Ba₃O₇Os (space group P4/mbm, #127) by r²SCAN -> magnetic moment per atom 0.0 μB per atom
BaSn₂(10-11) surface (space group P-3m1, #164) by r²SCAN+rVV10 -> E_surf 0.7 J/m2
Cu₂HgS₃SnTe (space group Cm, #8) by r²SCAN, with independent particles -> extinction coefficient κ of the film at a wavelength of 365 nm 1.09, film n at 365 nm 3.04
AlIr₄Ta₃ (space group P4/mmm, #123) by r²SCAN -> enthalpy of formation -0.8 eV/atom
Sr3ReN4 (space group Fmm2) by G₀W₀@r²SCAN -> τ_e at 2 eV (G₀W₀) 1.4 fs, inelastic mean free path (IMFP) of 2 eV electrons from G₀W₀ 0.4 nm, inelastic mean free path (IMFP) of 5 eV electrons from G₀W₀ 0.3 nm
InLi₅S₄ (space group Pmmn, #59) by AMSET without the carriers' screening of phonons (r²SCAN's bands fitted to HSE06's, with spin-orbit coupling) -> Fröhlich scattering fraction for electrons in the impurity-free crystal at 600 K 100 %, thermoelectric power factor (PF) anisotropy ratio, best/worst axis, with electron doping optimised for the best axis (AMSET, T = 600 K) 2.0, maximum n-type power factor along the best axis at 600 K (AMSET) 2.1 μW/(cm K²), AMSET n-type conductivity at 600 K for n = 10¹⁹ cm⁻³ 19 S/cm, electron mobility at n = 10¹⁹ cm⁻³ and 600 K (AMSET) 12 cm2/V·s
MnPt₇ (space group Fm-3m, #225) by r²SCAN, Reuss's bound at 300 K -> r2SCAN Reuss-averaged bulk modulus at 300 K 237.1 GPa
GaSn2Bi (space group R3m) by r²SCAN -> RMS Fermi velocity v_F,rms 4.93 10⁵ m/s, Drude plasma frequency for E ∥ a 1.09 eV, plasma energy along the b direction 1.09 eV, ħω_p,c 0.83 eV
BeGeN₂(1 0 0) surface (space group Pna2₁, #33) by r²SCAN -> E_surf 2.2 J/m2
Hf₁₅O₃₂Si (space group P1, #1) by r²SCAN -> theoretical density 9.74 g/cm³, energy above the convex hull of competing phases 52 meV per atom, cohesive energy of the solid 7.69 eV/atom
Er₃Te₂Tl (space group C2/m, #12) by r²SCAN+rVV10 -> enthalpy of formation -1.2 eV/atom
Ba3(AsO4)2 (space group R-3m) by Boltzmann equation in r²SCAN -> wave-like tunneling fraction of the lattice thermal conductivity at 300 K calculated with r2SCAN 18.32 %, lattice thermal conductivity anisotropy ratio κ_max/κ_min at 300 K (BTE, r2SCAN) 1.25, lattice thermal conductivity along the least conductive direction at 300 K (BTE, r2SCAN) 1.37 W/m·K, mean relative phonon linewidth at 300 K (r2SCAN) 4.5 %, r2SCAN BTE lattice thermal conductivity at 300 K, averaged over x, y and z 1.48 W/m·K
O₈Sr₂V₃ (space group C2/m, #12), temperature: 300, mass of: Sr, mass: 40.1 by Boltzmann equation in r²SCAN+U, with Sr's mass set to 40.1 -> r2SCAN+U BTE mode-averaged phonon linewidth normalized by frequency at 300 K with mass substitution on one element 8.50 %
BeAl2S4 (space group I-42m) by AMSET without the carriers' screening of phonons (r²SCAN's bands fitted to HSE06's, with spin-orbit coupling) -> ratio of POP to total scattering rate for holes in the pristine crystal at T = 600 K 87 %, p-type power factor anisotropy at 600 K (AMSET, best-axis peak over worst-axis value at the same doping) 1.1, maximum p-type power factor along the best axis at 600 K from AMSET 9.5 μW/(cm K²), hole conductivity σ_p from AMSET (10¹⁹ holes/cm³, 600 K) 2 S/cm, hole mobility at p = 10¹⁹ cm⁻³ and 600 K (AMSET) 1 cm2/V·s
Ca₅In₂Sb₆ (space group Pbam, #55) by strained cells' stresses (r²SCAN+rVV10) -> longitudinal elastic stiffness given to AMSET 74 GPa
Dy₄SnTe₃ (space group I4/mmm, #139) by r²SCAN+rVV10 -> bulk modulus B 68 GPa
langasite-type Ba₃Ga₃O₁₄Si₂Ta by r²SCAN -> magnetic moment per atom 0.0 μB per atom
S₄SrY₂ (space group Pnma, #62) by Boltzmann equation in r²SCAN -> wave-like tunneling fraction of the lattice thermal conductivity at 300 K from the Boltzmann transport equation with r2SCAN 10.02 %, lattice thermal conductivity anisotropy ratio κ_max/κ_min at 300 K (BTE, r2SCAN) 2.75, lattice thermal conductivity along the least conductive direction at 300 K (BTE, r2SCAN) 1.44 W/m·K, mean relative phonon linewidth at 300 K (r2SCAN) 1.9 %, r2SCAN BTE lattice thermal conductivity at 300 K, averaged over x, y and z 2.49 W/m·K
cubic ClKO₄ (space group F-43m, #216) by HSE06 -> calculated smallest direct gap 7.14 eV; vs experimental value: ClKO4 (Pnma): band gap = 6.0 eV (approximate value)
ordered Mg₀.₅Cd₀.₅Se (space group I-42d, #122), temperature: 300 by r²SCAN+rVV10 -> κ_L,c(300 K) from DFT (r2SCAN) + phonon BTE 5.17 W/m·K
AsCu₂LiS₄ (space group I-42m, #121), temperature: 300 by Boltzmann equation in the hybrid HSE06 -> average κ_L at 300 K (HSE06, BTE) 4.53 W/m·K, smallest eigenvalue of κ_lat (HSE06, phonon BTE, T = 300 K) 4.19 W/m·K, max-to-min anisotropy ratio of the phonon thermal conductivity at 300 K from HSE06 BTE calculations 1.25, avg. phonon linewidth/frequency (300 K, BTE, HSE06) 3.97 %, relative coherence contribution to the lattice thermal conductivity at 300 K (BTE, HSE06) 3.37 %
AgGaSeS (space group Cc) by AMSET without the carriers' screening of phonons (r²SCAN's bands fitted to HSE06's, with spin-orbit coupling) -> hole mobility at 600 K (AMSET) 11 cm2/V·s, p-type PF_max (AMSET, 600 K) 6.9 μW/(cm K²), AMSET thermopower at 600 K for 10¹⁹ cm⁻³ hole doping 399 μV K⁻¹, maximum p-type thermoelectric figure of merit at 600 K (assumed κ_L) 0.30, hole mobility μ_h at 600 K along the second-highest-mobility axis (AMSET) 8 cm2/V·s, hole POP scattering rate at 600 K (undoped crystal) 168.6 per ps
KCuZnTe2 (space group I-4m2), (102) surface by r²SCAN+rVV10 -> E_surf 0.3 J/m2
C₂CrSc (space group Pmmn, #59) by r²SCAN -> enthalpy of formation -0.4 eV/atom